First-principles data

SnGeSi6 (space group Amm2) was studied in GGA-PBE, where its mean distance from Sn to its 4 nearest neighbours equals 2.556 Å.

C2HfSn (space group #8) was studied in GGA-PBE, where its mean distance from Sn to its 4 nearest neighbours equals 2.208 Å and its mean distance from Hf to its 4 nearest neighbours equals 2.182 Å.

Within GGA-PBEsol, MgO3Sn (space group #8) is found to have a mean distance from Sn to its 4 nearest neighbours of 2.067 Å.

Within GGA-PBEsol, GeSi8Sn3 (space group #8) is found to have a mean distance from Sn to its 4 nearest neighbours of 2.560 Å.

N8Si3Sn3 (space group #6) was studied in r²SCAN, where its mean distance from Sn to its 4 nearest neighbours equals 2.015 Å.

Within GGA-PBEsol, O4SiSn (space group #4) is found to have a mean distance from Sn to its 4 nearest neighbours of 2.010 Å.

GeO12Si4Sn (space group #5) was studied in GGA-PBE, where its mean distance from Sn to its 4 nearest neighbours equals 1.945 Å and its mean distance from Ge to its 4 nearest neighbours equals 1.760 Å.

Within r²SCAN, Au4In4SbSn3 (space group #6) is found to have a mean distance from Sn to its 4 nearest neighbours of 2.893 Å and a mean distance from Sb to its 4 nearest neighbours of 2.919 Å.

Ge2Si5Sn (space group #38) was studied in r²SCAN, where its mean distance from Sn to its 4 nearest neighbours equals 2.538 Å.

Within GGA-PBE, Sn2GeSi21 (space group Cmm2) is found to have a mean distance from Sn to its 4 nearest neighbours of 2.584 Å.

Ge3N8Sn3 (space group #6) was studied in GGA-PBEsol, where its mean distance from Sn to its 4 nearest neighbours equals 2.023 Å.

GeSn3 (space group #9) was studied in r²SCAN, where its mean distance from Sn to its 4 nearest neighbours equals 2.811 Å and its mean distance from Ge to its 4 nearest neighbours equals 2.681 Å.

Within GGA-PBEsol, GeHf2N8Si2Sn (space group #6) is found to have a mean distance from Sn to its 4 nearest neighbours of 2.004 Å and a mean distance from Hf to its 4 nearest neighbours of 2.044 Å.

Ge4Pb3Si4Sn (space group #8) was studied in r²SCAN, where its mean distance from Sn to its 4 nearest neighbours equals 2.757 Å and its mean distance from Pb to its 4 nearest neighbours equals 2.708 Å.

SnSi3 (space group C2/m) was studied in r²SCAN, where its mean distance from Sn to its 4 nearest neighbours equals 2.620 Å.

Hf2O12Si2SnZr (space group #5) was studied in LDA, where its mean distance from Sn to its 4 nearest neighbours equals 1.917 Å and its mean distance from Zr to its 4 nearest neighbours equals 1.943 Å.

GeSi14Sn (space group #38) was studied in GGA-PBE, where its mean distance from Sn to its 4 nearest neighbours equals 2.560 Å.

Within GGA-PBEsol, GeN4Sn2 (space group #11) is found to have a mean distance from Sn to its 4 nearest neighbours of 2.027 Å and a mean distance from Ge to its 4 nearest neighbours of 1.872 Å.

Within GGA-PBE, SnPbGe2Si16 (space group Pm) is found to have a mean distance from Sn to its 4 nearest neighbours of 2.546 Å and a mean distance from Pb to its 4 nearest neighbours of 2.598 Å.

Ge2SiSn (space group #24) was studied in GGA-PBEsol, where its mean distance from Sn to its 4 nearest neighbours equals 2.613 Å.

Ge2PbSi2Sn (space group #8) was studied in r²SCAN, where its mean distance from Sn to its 4 nearest neighbours equals 2.688 Å and its mean distance from Pb to its 4 nearest neighbours equals 2.706 Å.

Ge2Mg4N8SiSn (space group #1) was studied in GGA-PBE, where its mean distance from Sn to its 4 nearest neighbours equals 2.071 Å.